DFT results

Crystal; Symmetry; System; Functional; Remark; Result
amorphous SiO2/monolayer MoS2 stack; -; "Mo atom (bonded to 1 F at 2.20 Å and 5 S at 2.37 to 2.39 Å; bonded to the added F; 3.1 Å into the monolayer MoS2 from the other interface) at an S vacancy with added 2 F (charge 0; 0.8 Å into the monolayer MoS2 from the interface) in a stack"; HSE06 on HSE06+D3(BJ) geometries; one small model of the interface; net charge on Mo from ground-state IAO population analysis 0.54 e
monoclinic HfO2; P21/c; Hf-site Sc adjacent to interstitial Li, charge +1, spin 1/2, about C1 symmetry, nucleus: O with 1 Li at 2.07 Å, 2 Hf at 2.08 to 2.16 Å and 1 Sc at 2.10 Å, 2.62 Å from the atom with the most spin; HSE06 hybrid DFT; -; net p-electron spin within the atom's projector augmented-wave sphere 0.072 electrons
SiH3N(CH3)2 adsorbed on the Si-terminated TaSi2(10-12) surface pre-covered by 7.9 Br nm⁻²; -; 1.53 nm² cell; RPBE//rev-vdW-DF2; "the same calculation in rev-vdW-DF2 missed its lab check on clean surfaces; the surface itself rearranges; an adsorbed state may be short-lived; it may split as it lands; the layer has a lower arrangement that the search missed; may include a further rebuilding of the surface"; adsorption energy, with more negative values meaning stronger binding 0.20 eV
a-Ga-Zn-O (cation ratio Ga:Zn = 1:5); -; O atom (bonded to 5 Zn at 2.00 to 2.31 Å), defect-free, quenched sample 5; r2SCAN meta-GGA; "such values missed their lab check; a learned potential made the glass"; "C_Q (e²qQ/h) of ¹⁷O 4.53 MHz; electric-field-gradient (EFG) asymmetry η 0.16"